Pd3PtZn4 (Pmmm) was studied in r²SCAN, where its unscreened plasma frequency equals 6.82 eV, its root-mean-square Fermi velocity equals 9.50 ×10⁵ m/s, its resistivity–mean free path product (ρλ) equals 10.6 ×10⁻¹⁶ Ω m², its ω_p,min equals 5.98 eV, its largest intraband plasma frequency equals 7.36 eV and its ρ × λ (best axis) equals 8.73 ×10⁻¹⁶ Ω m².

Y6InGe2Te3 (C2/m) was studied in r2SCAN+rVV10, where its theoretical bandgap equals 0.00 eV.

Within r²SCAN, CrPd14Au (P4/mmm) is found to have an unscreened plasma frequency of 4.75 eV, a root-mean-square Fermi velocity of 2.97 ×10⁵ m/s, a resistivity–mean free path product (ρλ) of 8.23 ×10⁻¹⁶ Ω m², an ω_p,min of 4.36 eV, a largest intraband plasma frequency of 4.94 eV and a ρ × λ (best axis) of 7.89 ×10⁻¹⁶ Ω m².

Within r²SCAN, LaY2Pd2Al7 (R-3m) is found to have a formation energy per atom of -0.75 eV atom⁻¹.

Hf2Ti3In2 (C2/m) was studied in r²SCAN, where its formation energy per atom equals -0.14 eV atom⁻¹.

Within r²SCAN, cubic Laves phase titanium diberyllide is found to have a principal EFG component V_zz at the Ti site of 0.00 ×10²¹ V/m², a principal EFG component V_zz at the Be site of 0.19 ×10²¹ V/m², an EFG asymmetry (Be) of 0.00, a Be NQCC (absolute value) of 0.245 MHz and a highest zero-field quadrupole resonance frequency of the Be nuclei of 0.123 MHz.

Within HSE06, Na2Pd(OH)6 (P-3) is found to have a theoretical bandgap of 3.91 eV.

Pb2ThCl8 (Cm) was studied in r2SCAN shifted to the HSE06 gap + SOC, where its refractive index at 589 nm normal to the ab plane equals 2.03, its refractive index along the a axis at 589 nm equals 2.18 and its refractive index along the b axis at 589 nm equals 2.26.

BaPb2F6 (C2/m) was studied in r2SCAN shifted to the HSE06 gap, where its RI (long-wavelength limit) equals 1.61, its high-frequency dielectric constant ε_∞ equals 2.59, its real part of the complex refractive index at 589 nm equals 1.63, its zero-frequency electronic birefringence Δn(0) equals 0.023, its birefringence (λ = 589 nm) equals 0.024 and its constringence equals 36.

Within r²SCAN, Pu2N2F (C2/m) is found to have a mean net atomic charge of Pu from Bader analysis of 2.00 e, a mean net atomic charge of N from Bader analysis of -1.57 e and a mean net atomic charge of F from Bader analysis of -0.86 e.

BaYbCdP2 (Cmc21) was studied in r2SCAN+rVV10, where its worst-axis resistivity scaling figure of merit ρ_0 × λ equals 841 ×10⁻¹⁶ Ω m².

Within r²SCAN, Co2Ni3 (I4/mmm) is found to have a bandwidth of hyperbolic dispersion of 0.00 eV and a ⟨ε_2^inter⟩ (800–2500 nm) of 37.